Computed values

crystal & symmetry & functional & result \\
\hline
Zr$_{6}$C$_{2}$NSe$_{3}$ & No. 12 & r2SCAN & colour CIELAB (L*) 69; colour CIELAB (a*) 5; colour CIELAB (b*) 3; colour CIELAB (C*) 6 \\
C24H16CoN10Se2 & P-1 & r2SCAN+rVV10 & volume 11.0 Å³/atom \\